Calculated properties

Si dangling bond (backed by three O) with added H near the interface of SiO2 on Si(001) (model 4), depth in a-SiO$_2$ = 3.8 Å, relative to interface 1
functional: HISS
remark: one site in one model; a lower structure may be missing; the same calculation in HSE06 missed its lab check
energy of the passivation reaction with respect to free H$_2$ molecules, for a Fermi level at the center of the Si bandgap (negative values exothermic): -1.33 eV

defect complex of an oxygen vacancy and an added hydrogen atom near the a-HfO$_2$/a-In$_2$O$_3$ heterointerface, depth in a-HfO$_2$ = 0.0 Å, relative to interface 1
functional: HSE
remark: one site in one model; a lower structure may be missing; the passivant doesn't stay bonded at the defect; includes a wider rearrangement of the stack; its depth differs with its charge; not checked against measurements
E$_{reaction}$ (passivation, H$_2$ reservoir) at E$_F$ = E$_{midgap}$ of amorphous In$_2$O$_3$, negative for exothermic: -2.46 eV

a Si vacancy with added 2 H near the interface of HfO2/SiO2 on Si0.75Ge0.25(001) strained to Si, 3.1 Å into the Si0.75Ge0.25 from interface 1, the upper (001) face of Si0.75Ge0.25 against SiO2
functional: r²SCAN
remark: one site in one model; the defect moves or rebonds away from this site; an unsure charge correction; not checked against measurements
passivation reaction energy relative to H$_2$ molecules, with the Fermi level at Si$_{0.75}$Ge$_{0.25}$ midgap (negative if exothermic): 2.39 eV

W_Ga + H near the interface of amorphous Al$_2$O$_3$ on amorphous InGaZnO$_4$, depth in a-InGaZnO$_4$ = 0.5 Å, relative to interface 1
functional: r²SCAN
remark: one site in one model; includes a wider rearrangement of the stack; the passivant doesn't stay bonded at the defect; not checked against measurements
E$_{reaction}$ (passivation, H$_2$ reservoir) at E$_F$ = E$_{midgap}$ of amorphous InGaZnO$_4$, negative for exothermic: -0.72 eV

substitutional Mg at the In site with added H near the interface between amorphous Al$_2$O$_3$ and bixbyite In$_2$O$_3$(001), at a depth of 3.8 Å from interface 1 in bixbyite In$_2$O$_3$
functional: r²SCAN
remark: one site in one model; not checked against measurements
passivation reaction energy with respect to H$_2$ molecules, with the Fermi level at midgap of bixbyite In$_2$O$_3$ (negative = exothermic): -1.76 eV

an O vacancy with added 2 H near the interface of amorphous HfO2 on amorphous InGa3Zn2O8, 0.2 Å into the amorphous HfO2 from interface 1
functional: HSE
remark: one site in one model; includes a wider rearrangement of the stack; a lower structure may be missing; the passivant doesn't stay bonded at the defect; not checked against measurements
E$_{reaction}$ (passivation, H$_2$ reservoir) at E$_F$ = E$_{midgap}$ of amorphous InGa$_3$Zn$_2$O$_8$, negative for exothermic: -3.58 eV

Si dangling bond (backed by two Si and one O) with added H near the interface of La-doped HfO2/SiO2 on Si(001), 0.5 Å deep in Si, interface 1, top SiO$_2$/Si(001) interface
functional: HISS
remark: one site in one model; a lower structure may be missing; the same calculation in HSE06 missed its lab check
energy of the passivation reaction with respect to free H$_2$ molecules, for a Fermi level at the center of the Si bandgap (negative values exothermic): -1.44 eV

defect complex of an indium vacancy and an added hydrogen atom near the a-Al$_2$O$_3$/a-In$_3$GaZn$_2$O$_8$ heterointerface, depth in a-In$_3$GaZn$_2$O$_8$ = 2.3 Å, relative to interface 1
functional: r²SCAN
remark: one site in one model; not checked against measurements
E$_{reaction}$ (passivation, H$_2$ reservoir) at E$_F$ = E$_{midgap}$ of amorphous In$_3$GaZn$_2$O$_8$, negative for exothermic: -2.49 eV

O dangling bond (backed by one Hf) with added H near the interface of amorphous HfO2 on monolayer WSe2, depth in a-HfO$_2$ = 1.3 Å, relative to interface 1
functional: r²SCAN+rVV10
remark: one site in one model; a lower structure may be missing; not checked against measurements
passivation reaction energy (negative if exothermic) exchanging atoms with H2 molecules (Fermi level at mid-gap of monolayer WSe2): -2.02 eV

V_O + 2 H near the a-Al$_2$O$_3$/a-InGaZn$_4$O$_7$ interface, depth in a-Al$_2$O$_3$ = 5.2 Å, relative to interface 1
functional: r²SCAN
remark: one site in one model; a nearby site is lower; a lower state of another sort isn't counted; includes a wider rearrangement of the stack; a lower structure may be missing; the passivant doesn't stay bonded at the defect; an unsure charge correction; not checked against measurements
E$_{reaction}$ (passivation, H$_2$ reservoir) at E$_F$ = E$_{midgap}$ of amorphous InGaZn$_4$O$_7$, negative for exothermic: -1.58 eV

V_O + 2 H near the a-Al$_2$O$_3$/a-InGa$_3$Zn$_2$O$_8$ interface, depth in a-InGa$_3$Zn$_2$O$_8$ = 4.9 Å, relative to interface 1
functional: HISS
remark: one site in one model; a lower structure may be missing; the passivant doesn't stay bonded at the defect; a nearby site is lower; a lower state of another sort isn't counted; includes a wider rearrangement of the stack; an unsure charge correction; not checked against measurements
E$_{reaction}$ (passivation, H$_2$ reservoir) at E$_F$ = E$_{midgap}$ of amorphous InGa$_3$Zn$_2$O$_8$, negative for exothermic: -3.69 eV

a Si vacancy with added 4 H near the interface of nitrided SiO2 on 4H-SiC(11-20), 2.2 Å into the 4H-SiC from interface 1
functional: HISS
remark: one site in one model; the defect moves or rebonds away from this site; includes a wider rearrangement of the stack; not checked against measurements
reaction energy ΔE for passivation with H$_2$ molecules as the atom reservoir (ΔE < 0 if exothermic, E$_F$ at midgap in 4H-SiC): -7.23 eV

C on O's site with added H near the interface of amorphous SiO2 on amorphous InGaZnO4 (model 2), 1.7 Å into the amorphous SiO2 from interface 1
functional: r²SCAN
remark: one site in one model; not checked against measurements
E$_{reaction}$ (passivation, H$_2$ reservoir) at E$_F$ = E$_{midgap}$ of amorphous InGaZnO$_4$, negative for exothermic: -1.51 eV

dangling bond on nitrogen bridging two silicon atoms, with hydrogen introduced, near the interface of a Si$_3$N$_4$ film on (001)-oriented Si, depth in a-Si$_3$N$_4$ = 3.4 Å, relative to interface 1
functional: r²SCAN
remark: one site in one model; a lower structure may be missing; not checked against measurements
energy of the passivation reaction with respect to free H$_2$ molecules, for a Fermi level at the center of the Si bandgap (negative values exothermic): -1.21 eV

defect complex of an oxygen vacancy and an added hydrogen atom near the a-HfO$_2$/a-In$_3$GaZn$_2$O$_8$ heterointerface, depth in a-In$_3$GaZn$_2$O$_8$ = 0.5 Å, relative to interface 1
functional: HISS
remark: one site in one model; a lower structure may be missing; the passivant doesn't stay bonded at the defect; not checked against measurements
E$_{reaction}$ (passivation, H$_2$ reservoir) at E$_F$ = E$_{midgap}$ of amorphous In$_3$GaZn$_2$O$_8$, negative for exothermic: -1.39 eV

an O vacancy with added 2 H near the interface of amorphous HfO2 on amorphous InGaZn4O7, 2.7 Å into the amorphous InGaZn4O7 from interface 1
functional: HSE
remark: one site in one model; includes a wider rearrangement of the stack; a lower structure may be missing; the passivant doesn't stay bonded at the defect; not checked against measurements
E$_{reaction}$ (passivation, H$_2$ reservoir) at E$_F$ = E$_{midgap}$ of amorphous InGaZn$_4$O$_7$, negative for exothermic: -3.67 eV

As dangling bond (backed by one Al, one Ga and one In) with added H near the interface of Al2O3 on As-terminated In0.5Ga0.5As(001), in the In$_{0.5}$Ga$_{0.5}$As layer, 0.8 Å from its lower arsenic-terminated (001) boundary with Al$_2$O$_3$ (interface 2)
functional: HSE
remark: one site in one model; the defect moves or rebonds away from this site; a lower structure may be missing; not checked against measurements
passivation reaction energy relative to H$_2$ molecules, with the Fermi level at In$_{0.5}$Ga$_{0.5}$As midgap (negative if exothermic): -0.05 eV

a Si dangling bond (backed by two O and one Ge) with added H near the interface of SiO2 on Ge(001), 1.1 Å into the amorphous SiO2 from interface 2
functional: HSE
remark: one site in one model; a lower structure may be missing; this method missed its lab check
energy of the passivation reaction with respect to free H$_2$ molecules, for a Fermi level at the center of the Ge bandgap (negative values exothermic): -0.61 eV

Ge dangling bond (backed by three O) with added H near the interface of nitrided GeO2 on Ge(001), depth in a-GeO$_2$ = 5.1 Å, relative to interface 1
functional: r²SCAN
remark: one site in one model; the defect moves or rebonds away from this site; a lower structure may be missing; not checked against measurements
energy of the passivation reaction with respect to free H$_2$ molecules, for a Fermi level at the center of the Ge bandgap (negative values exothermic): -1.24 eV

trivalent germanium center (three Ge-Ge back bonds) plus added hydrogen near the (001) Ge/HfO$_2$ boundary, 0.4 Å deep in Ge, interface 1, top HfO$_2$/Ge(001) interface
functional: r²SCAN
remark: one site in one model; a lower structure may be missing; not checked against measurements
energy of the passivation reaction with respect to free H$_2$ molecules, for a Fermi level at the center of the Ge bandgap (negative values exothermic): -0.28 eV

regular Si-Si bond with added H near the interface of Si4O5N2 on Si(001), in the silicon, 1.0 Å away from interface 1
functional: HISS
remark: one site in one model; the passivant doesn't stay bonded at the defect; not checked against measurements
energy of the passivation reaction with respect to free H$_2$ molecules, for a Fermi level at the center of the Si bandgap (negative values exothermic): 0.28 eV

Si dangling bond (backed by two Si and one Ge) with added H near the interface of SiO2 on Si0.75Ge0.25(110) strained to Si, Si$_{0.75}$Ge$_{0.25}$ side of interface 2, d = 0.9 Å
functional: HSE
remark: one site in one model; a lower structure may be missing; this method missed its lab check
passivation reaction energy relative to H$_2$ molecules, with the Fermi level at Si$_{0.75}$Ge$_{0.25}$ midgap (negative if exothermic): -1.05 eV